Within r2SCAN on r2SCAN+rVV10 geometries, a C atom (in C4H11O3Si; bonded to 2 H, O and C; one of 2 alike) of the adsorbed product of the step O-Si(OEt)3* + H2O → O-Si(OH)(OEt)2* + EtOH (earlier: Si(OEt)4 binds at O-H and loses OEt as EtOH) on α-cristobalite SiO2(101) with 4.9 single silanols per nm² (coverage 0.61 per nm²) (remark: the product may have lower forms) is found to have a Bader charge of C (ground state) of 0.53 e, a Bader charge of C (with the core hole, counting its charge) of -0.54 e, an adsorbate's gain of Bader electrons with the core hole (which overstates the charge transfer) of 0.06 and a range of the initial-state C 1s shifts over the like atoms (highest less lowest) of 0.13 eV.